Computed values

Formula; Symmetry; Case; Functional; Remark; Result
monoclinic CdHg5Se2Te4; C2; -; DFT (r2SCAN); -; "maximum phonon frequency at Γ (simulation cell) 166.6 1/cm; alloy formation enthalpy from the I-4m2 parent compounds Hg3SeTe2 and Cd3SeTe2 -1.367 meV per atom"
monoclinic Y6P3TeSe2; C2/m; -; DFT (LDA); doubtful: it includes the strain energy of another functional's geometry; ΔEf -1.79 eV/atom
monoclinic Pb2HgO2I2; C2/m; -; rVV10; -; "polycrystalline shear modulus in the Voigt-Reuss-Hill approximation 14.33 GPa; isotropic Young's modulus in the Voigt–Reuss–Hill (VRH) scheme 37.92 GPa; Poisson's ratio (Hill) 0.324"
cubic Hf2CoCu; Fm-3m; -; RPA@PBEsol; doubtful: it includes the strain energy of another functional's geometry; ΔEf -0.21 eV/atom
orthorhombic ordered Ba0.5Ca0.5InN; Imma; same cell size and shape as BaSrIn2N2; DFT (r2SCAN); without LO-TO splitting; highest optical phonon frequency at Γ 590 1/cm
SrInS2Cl; C2/m; -; DFT (PBEsol); -; ΔEf -1.36 eV/atom
triclinic Au2In7Sn; P1; -; DFT (PBEsol); -; ΔEf -0.13 eV/atom
cubic Mn2CoSi; F-43m; same cell size and shape as Mn2RuSi; DFT (r2SCAN); doubtful: a control may not isolate what it is meant to, or may not be quite as described; "mean NN distance 2.511 Å; average Co-site bond length (8 nearest neighbors) 2.511 Å"
Sn2PbSiO8; Cmmm; -; r2SCAN+rVV10; -; harmonic mean of the directional hole effective masses 1.672 m₀
monoclinic Rb4HClBr2; P2/m; -; N12-SX; -; volume 37.1 Å³/atom
ScSbSe; P4/nmm; +1.5% uniaxial strain along [001]; DFT (r2SCAN); without LO-TO splitting; highest optical phonon frequency at Γ 244 1/cm
monoclinic ordered Ca2SiSe3.5S0.5; Pm; +0.8% equibiaxial strain in (100); r2SCAN+D4; -; "average ε∞ 5.321; long-wavelength refractive index n∞ averaged over polarisation directions 2.307"